gaseous RhCl2Br (name: bromodichlororhodium) was studied in ωB97M-V//ωB97X-D3(BJ) (remark: a ground state's spin is unsure), where its ground-state spin multiplicity equals 1.
An O atom (bonded to 1 In, 1 Ga and 2 Zn at 1.90 to 2.19 Å) in a-InGaZnO4 (cooling rate 270 K/ps) (defect-free, quenched sample 1) was studied in r2SCAN with semicore states (remark: such values missed their lab check; a learned potential made the glass), where its quadrupole coupling C_Q of ¹⁷O equals 2.65 MHz.